dissociative (e,2e) reaction of gas-phase RhF yielding Rh⁺ and atomic F by B2GP-PLYP-D3(BJ)//ωB97X-D3(BJ) (remark: not checked against measurements; an atom's spin-orbit lowering may be too small) => thermochemical threshold energy at 0 K 11.30 eV
gas-phase dissociative ionization e⁻ + MoMeCl4 → MoCl4⁺ + CH3 + 2 e⁻ by B2GP-PLYP-D3(BJ)//ωB97X-D3(BJ) (remark: not checked against measurements) => thermochemical threshold energy at 0 K 9.68 eV